First-principles data

We ran r²SCAN+rVV10 with HSE06 band edges on a Bi$_2$Se$_3$/GaS heterobilayer and found that its conduction band discontinuity ΔE$_c$ (positive if higher in the top layer) is -1.954 eV.
We ran r²SCAN+rVV10 with HSE06 band edges on a BiITe/In2Se3-tet heterobilayer and found that its conduction band discontinuity ΔE$_c$ (positive if higher in the top layer) is -0.759 eV.
When a BiBrTe/TiNBr heterobilayer is calculated with r²SCAN+rVV10 with HSE06 band edges, the conduction band discontinuity ΔE$_c$ (positive if higher in the top layer) is 0.729 eV.
When a WTe$_2$/PbI$_2$ heterobilayer is calculated with r²SCAN+rVV10 with HSE06 band edges, the conduction band discontinuity ΔE$_c$ (positive if higher in the top layer) is 0.738 eV.
We ran r²SCAN+rVV10 with HSE06 band edges on SbI3 on PbFI and found that its conduction band discontinuity ΔE$_c$ (positive if higher in the top layer) is 0.158 eV.